Computed values

crystal	space group	method	remark	formation enthalpy [eV atom⁻¹]
orthorhombic NbNi2	#63	DFT (PBEsol)	-	-0.27
MgCd3Te4	R3m	rev-vdW-DF2	-	-0.58
InGaAlP3	Pmm2	r2SCAN+D4	doubtful: it includes the strain energy of another functional's geometry	-0.52
hexagonal CuNi3Si2	#191	AM05	-	-0.30
tetragonal cesium tetrabromopalladate(II)	#139	rSCAN	doubtful: it includes the strain energy of another functional's geometry	-1.47
rhombohedral Mg3Se2Te2Zn	#160	DFT-LDA	-	-0.88
monoclinic Al5As3In2N4	#8	DFT (r2SCAN)	-	-0.64
triclinic As6Cu2GePb3	#1	BEEF-vdW	doubtful: it includes the strain energy of another functional's geometry	0.10
tetragonal Ga2MgO6Si	#87	DFT (PBEsol)	-	-1.91
Ni2AlSi2	P-3m1	hybrid DFT (HSE06)	-	-0.47
monoclinic Al5InO18Y6	#8	MACE-MPA-0 (machine-learned potential)	-	-3.29
rhombohedral Al2NP	#160	HSE06+D3(BJ)	-	-0.77